At the r2SCAN's bands fitted to HSE06's (with spin-orbit coupling) level, BeAl$_2$SiN$_4$ in No. 121 shows a band gap of the bands used, in HSE06 with spin-orbit coupling of 4.68 eV.
According to r2SCAN's bands fitted to HSE06's (with spin-orbit coupling), Ca$_3$Si$_2$P$_4$ in No. 14 has a band gap of the bands used, in HSE06 with spin-orbit coupling of 1.49 eV.
At the r2SCAN's bands fitted to HSE06's (with spin-orbit coupling) level, Sr$_3$GaN$_3$ in No. 176 (temperature: 900, bands: hse06, carriers: holes, doping: 19) shows a band gap of the bands used, in HSE06 with spin-orbit coupling of 1.45 eV.
According to r2SCAN's bands fitted to HSE06's (with spin-orbit coupling), Ag$_3$CuIn$_4$Te$_8$ in No. 81 has a band gap of the bands used, in HSE06 with spin-orbit coupling of 0.77 eV.
At the r2SCAN's bands fitted to HSE06's (with spin-orbit coupling) level, ilmenite-type CuVO3 in R-3 (temperature: 900, bands: hse06, carriers: holes, doping: 19) shows a band gap of the bands used, in HSE06 with spin-orbit coupling of 1.55 eV.
According to r2SCAN's bands fitted to HSE06's (with spin-orbit coupling), orthorhombic calcium zirconium trioxide in No. 62 has a band gap of the bands used, in HSE06 with spin-orbit coupling of 5.63 eV.
At the r2SCAN's bands fitted to HSE06's (with spin-orbit coupling) level, AgInTeSe in No. 24 shows a band gap of the bands used, in HSE06 with spin-orbit coupling of 0.81 eV.
According to r2SCAN's bands fitted to HSE06's (with spin-orbit coupling), Zn3Mo2O9 in P21/m has a band gap of the bands used, in HSE06 with spin-orbit coupling of 4.50 eV.